La₂GeBr₂ (P3̄m1, No. 164); HSE06+D3(BJ); computed E_g 0.62 eV
PdTl₂F₃Br (Amm2, No. 38), applied [001]–[100] shear of +6.75%; hybrid DFT (HSE06); computed E_g 2.91 eV
GaIn₃AsSb₃ (R3m, No. 160), biaxial ε_∥ = -1.6%, (101̄0) plane; BEEF-vdW; computed E_g 0.00 eV
Ti₃HfO₈ (R3̄m, No. 166); DFT-PBEsol; computed E_g 1.35 eV
Ca₃BaS₄ (Cmmm, No. 65); TPSS; computed E_g 2.31 eV
AgGa2PSe2 (I-4m2); DFT-PBEsol; computed E_g 0.22 eV
Ni₂Pd₂Ti₃P₄ (Pm, No. 6), lattice parameters set to Zr₃Pd₂Ni₂P₄ values; HSEsol; computed E_g 0.00 eV
Ag2CO3 (P21/m), -1.5% uniaxial strain along [100]; DD-r2SCANH; computed E_g 2.52 eV; vs measured: unstrained Ag2CO3 (monoclinic, P21/m): band gap = 2.5 eV
LuMg₃Te₄ (Cmmm, No. 65); OFR2; computed E_g 0.00 eV
InSc₂Te (R3m, No. 160); hybrid DFT (HSE06); computed E_g 0.00 eV
Cu₂BeSiTeSe₃ (Cm, No. 8); SCAN0; computed E_g 2.07 eV
RuV₁₀ (C2/m, No. 12), biaxial ε_∥ = +1%, (001) plane; DFT-PBEsol; computed E_g 0.00 eV